CH₂CHCHCH₂* dissociation to CH₂CHCCH₂* + H* on O/Rh(211) with 5.6 O atoms/nm², cell cross-section 1.07 nm^2 by rev-vdW-DF2 (remark: this method missed its lab check on clean surfaces' barriers; the layer rearranges into a higher form than its reference, and a lower one may exist; the search may have missed a lower arrangement of the layer; any barrier to entering the layer is left out) -> TS energy vs. gas-phase reactant -1.12 eV
reaction MoH2Cp2* → MoHCp2* + H* on Si-terminated tetragonal MoSi2(112) precovered with 6.1 Cl per nm², cell cross-section 1.65 nm^2 by RPBE//rev-vdW-DF2 (remark: the surface itself rearranges; the layer rearranges into a higher form than its reference, and a lower one may exist; the search may have missed a lower arrangement of the layer; may include a further rebuilding of the surface; getting through the layer probably has a higher barrier) -> TS energy vs. gas-phase reactant 2.12 eV